Compound  Space group  System  Method  Remark  Result
Mg2ZrIr3  Cmmm  (010) surface, 20.1 Å film  r2SCAN+SOC  -  electronic density of states near the Fermi level (within about 0.2 eV) 0.415 states/eV per atom
rhombohedral Rb$_3$K$_2$CuSb$_2$ (rubidium potassium copper antimonide)  R-3m, #166  point defect Ba$_{\mathrm{Rb}}$ (next to 3 Cu, 4 K, 4 Rb and 3 Sb), substitution level 1/12  r²SCAN  -  lattice parameter along the a axis 6.065 Å; unit-cell parameter c 28.62 Å; average distance from the impurity site to the 14 nearest atoms 3.925 Å; atomic volume change ΔΩ/Ω$_0$ 0.629 %
Ru2IrSi3  P4/mmm  (110) surface, 4.2 Å film  TM  doubtful: it includes the strain energy of another functional's geometry  surface formation energy 1.91 J/m^2
FePbO3  R-3  -  r2SCAN+rVV10  -  net spin moment 0.40 μB per atom